crystal; space group; functional; result
Ru2Ta3V; Cmmm; r²SCAN; "CIELAB lightness L* 81; redness (a*) 1; CIELAB b* 2; CIE 1976 a,b chroma 2"
CrO7SbSr3; I4mm; r²SCAN+U shifted to the HSE06 gap; "n⊥c (λ = 589 nm) 1.98; index of refraction along c at a wavelength of 589 nm 2.02"
O5PV; P4/n; r²SCAN+rVV10; "energy above the hull (EAH) 0.0 meV/atom; cohesive energy per atom 5.72 eV/atom; crystal density 3.51 g/cm^3"
Cu6Ga6Mg; Immm; r²SCAN; "Bader volume averaged over Mg sites 6.4 Å^3; Bader volume averaged over Cu sites 13.3 Å^3; Bader volume averaged over Ga sites 16.1 Å^3"
Hf3Pt4Sc; Pm; r²SCAN; "abs. cross section per particle volume (small sphere in water, 400–700 nm) 14 μm²/μm³; abs. cross section per particle volume (small sphere in water, 700–1350 nm) 6.8 μm²/μm³"
BiSbTe; Pnma; r²SCAN+rVV10; "ratio of bulk to shear moduli (K/G) 1.54; compressional wave velocity 2.63 km s⁻¹; shear wave velocity 1.55 km s⁻¹; mean sound velocity vm 1.72 km s⁻¹; Debye temperature θD 159 K; theoretical minimum κL 0.31 W/m-K"
Cu3O12Pd4Y; Im-3; r²SCAN; net spin moment 0.16 μB/atom
Cr3FeB2; Fmm2; r²SCAN; formation enthalpy -0.18 eV/atom
Cu2MgSiTe4; I-42m; r²SCAN+rVV10; centroid of the occupied Te 5p PDOS (E_VBM = 0) -3.21 eV
Sr3CaMn2FeO10; I4mm; r²SCAN+U; "volume magnetization μ0M 0.58 T; Fermi-level spin polarization 100 %"
CdLiSe3Tl; Cm; r²SCAN+rVV10; "electric field gradient (EFG) Vzz at cadmium nuclei -2.69 ×10²¹ V/m²; ηQ(Cd) 0.75"
Br5CoK3; I4/mcm; r²SCAN+U+rVV10; "electric field gradient (EFG) Vzz at cobalt nuclei -1.78 ×10²¹ V/m²; ηQ(Co) 0.00; magnitude of e²qQ/h at the Co site 18.0 MHz; Co NQR frequency ν_NQR (highest line) 3.86 MHz"